{"compound": "HgMg2S3", "space_group": "Fdd2, orthorhombic", "method": "r2SCAN+rVV10", "ρ [g/cc]": 4.09, "decomposition energy ΔEd (compound minus competing phases) [meV/atom]": 54, "cohesive energy (E_coh) [eV per atom]": 3.42}